DFT results

We ran PBE on wurtzite InSb (+2% biaxial strain in the (11-20) plane) and found that its lowest optical phonon at the zone centre (negative if imaginary) is 31.72 cm⁻¹.
We ran PET-OMat-S (machine-learned potential) on CsCl-type MnZn (-3.6% biaxial strain in the (001) plane, other dimensions held) and found that its energy relative to the unstrained cell is 23.67 meV/atom and its mean in-plane stress, positive in tension is -8.662 GPa.